Calculated properties

According to r²SCAN+U, the (001) face of LaNiB3O7 in Cmme (outermost layer half a layer of B, subsurface 2 B and 5 O) has a change in distance of the outermost B atoms from the slab midplane on relaxation of 0.07 Å. At the r²SCAN+rVV10 with HSE06 band edges level, Al_Mg in MgZnSe2 in P-4m2 (at the defect's most favorable μ limit) (remark: further charges may be stable) shows a defect formation energy at the valence band maximum (q = +1) of -1.96 eV, a defect formation energy at the valence band maximum (q = 0) of 0.94 eV and a defect formation energy at the valence band maximum (q = -1) of 4.37 eV. According to r²SCAN, the (100) face of MgSc2O4 in Fd-3m (outermost layer half a layer of Mg, subsurface Sc2O4, from the bulk band edges) has an ionization potential (IP) of 6.17 eV. At the r²SCAN+U level, the (100) face of CaMn4Si5O15 in P-1 (outermost layer MnO, subsurface O) shows an on-site magnetic moment μ of the outermost Mn atoms of 3.88 μ_B. According to r²SCAN, the (11-20) face of CdZn4S5 in P3m1 (outermost layer CdZn4S5, subsurface CdZn4S5) has a change in distance of the outermost Cd atoms from the slab midplane on relaxation of -0.07 Å. At the r²SCAN+rVV10 level, a self-trapped electron in Cd4Te3Se in Pmm2 (remark: no self-trapped carrier was found) shows a stabilisation energy of the self-trapped state of 0.00 eV. According to r²SCAN with HSE06 band edges, Al_Si in BeZnSi2P4 in I-4 (2b site (0, 0, 0.5), under growth conditions most favorable to the defect) has a defect formation energy at the valence band maximum (q = 0) of 1.10 eV and a defect formation energy at the valence band maximum (q = -1) of 1.17 eV. At the HSE level, Nb_W in scheelite SrWO4 in I41/a (remark: further charges may be stable) shows an ε(-/+) − E_v of 1.50 eV and an E_c − ε(-/+) of 4.54 eV. At the r²SCAN level, the (100) face of Y6As3PSe2 in C2/m (outermost layer Y2AsSe, subsurface Y2AsP) shows a change in distance of the outermost Y atoms from the slab midplane on relaxation of -0.12 Å, a change in distance of the outermost Se atoms from the slab midplane on relaxation of 0.10 Å and a change in distance of the outermost As atoms from the slab midplane on relaxation of 0.09 Å. According to r²SCAN, the (V_O–V_Si) defect complex in alpha-quartz SiO2 in P3221 (remark: v_O–v_Si(-2) may not be converged) has an ε(2-/-) − E_v of 3.20 eV. According to r²SCAN, beta-LaSc3(BO3)4 in R32 has a shortest B–O bond length of 1.37 Å, a shortest Sc–O bond length of 2.06 Å and a shortest La–O bond length of 2.48 Å. At the r²SCAN level, the (0001) face of kagome FeSn in P6/mmm (outermost layer half a layer of Sn, subsurface Fe3Sn) shows a surface formation energy of 1.04 J m⁻². According to r²SCAN+rVV10 with HSE06 band edges, C_N in α-TiNBr in Pmmn (remark: further charges may be stable) has an ε(-/3+) − E_v of 0.88 eV and an E_c − ε(-/3+) of 0.72 eV. According to r²SCAN+U, a random alloy of LaV0.75Fe0.25O3 in P21/c has a mean magnitude of m_s(Fe) inside atomic spheres of 3.96 μ_B, a mean magnitude of m_s(V) inside atomic spheres of 1.49 μ_B and a mean magnitude of m_s(O) inside atomic spheres of 0.05 μ_B. According to HSE, the (10-11) face of palmierite-type Ba3Nb2O8 in R-3m (outermost layer half a layer of Ba, subsurface Ba and O, from the bulk band edges) has an E_vac − E_CBM of -0.35 eV. At the r²SCAN+U level, the (001) face of BaCr2(P2O7)2 in P-1 (outermost layer O, subsurface PO) shows a surface formation energy of 0.81 J m⁻².